First-principles data

r2SCAN+rVV10 run on Sc,V-codoped polar orthorhombic HfO2 (Pca2₁) with 6.25% Sc and 6.25% V on the cation sites, zero external stress, single Hf28Sc2V2O64 SQS cell, concerted ferroelectric switching via tetragonal geometry (remark: the tetragonal structure is distorted) finished: mean displacement of the anion sublattice relative to the cation sublattice = 0.490 Å, path-averaged dynamical charge of the anion = -1.89 e
r2SCAN+rVV10 run on La:HfO2 (polar Pca2_1, 12.5% cation substitution, dopants clustered on adjacent sites, compensating vacancies on 3.12% of O sites), unstressed, Hf28La4O62 simulation cell, uniform polarization switching through a tetragonal intermediate structure (remark: the polar phase is strongly distorted) finished: mean displacement of the anion sublattice relative to the cation sublattice = 0.432 Å, path-averaged dynamical charge of the anion = -2.01 e
r2SCAN+rVV10 run on HfO2 (polar orthorhombic Pca2₁) doped with Y on 6.25% of the cation sublattice and charge-balanced by vacancies on 1.56% of O sites, biaxially strained (+3%) (111) film, single Hf30Y2O63 SQS, coherent polarization reversal through the tetragonal structure (remark: the tetragonal structure is no minimum here, so the path may pass by others) finished: mean displacement of the anion sublattice relative to the cation sublattice = 0.443 Å, path-averaged dynamical charge of the anion = -1.92 e
r2SCAN+rVV10 run on Sr,Ta-codoped polar orthorhombic ZrO2 (Pca2₁) with 3.12% Sr and 6.25% Ta on the cation sites, zero stress, single Zr29Ta2SrO64 SQS, homogeneous polarization switching via Pbcm, O ions crossing the cation planes finished: mean displacement of the anion sublattice relative to the cation sublattice = 0.697 Å, path-averaged dynamical charge of the anion = -2.02 e
r2SCAN+rVV10 run on Y,V-codoped polar orthorhombic ZrO2 (Pca2₁) with 9.38% Y and 9.38% V on the cation sites, zero stress, single Zr26Y3V3O64 SQS, homogeneous polarization switching via Pbcm, O ions crossing the cation planes (remark: the polar phase is strongly distorted) finished: mean displacement of the anion sublattice relative to the cation sublattice = 0.874 Å, path-averaged dynamical charge of the anion = -2.01 e
r2SCAN+rVV10 run on magnesium- and titanium-codoped wurtzite AlN, with 16.7% and 16.7% of cation sites occupied, respectively, (0001) film, +3% biaxial strain, Al32Mg8Ti8N48 SQS cell, homogeneous polarization switching via the h-BN-like structure finished: mean displacement of the anion sublattice relative to the cation sublattice = 0.945 Å, path-averaged dynamical charge of the anion = -3.14 e
r2SCAN+rVV10 run on magnesium- and tin-codoped wurtzite GaN, with 8.33% and 8.33% of cation sites occupied, respectively, zero stress, single Ga40Mg4Sn4N48 SQS, homogeneous polarization switching via the nonpolar h-BN-like phase finished: mean displacement of the anion sublattice relative to the cation sublattice = 1.271 Å, path-averaged dynamical charge of the anion = -2.98 e
r2SCAN+rVV10 run on indium- and yttrium-codoped wurtzite AlN, with 12.5% and 12.5% of cation sites occupied, respectively, zero stress, single Al36In6Y6N48 SQS, homogeneous polarization switching via the nonpolar h-BN-like phase finished: mean displacement of the anion sublattice relative to the cation sublattice = 1.187 Å, path-averaged dynamical charge of the anion = -2.98 e